Simulation summary

GW (G0W0 from r2SCAN) predicts that LiBa4Bi3O12 [Im-3m, #229] (lattice fixed to that of LiBa4Ta3O12) has a calculated energy gap of 2.56 eV.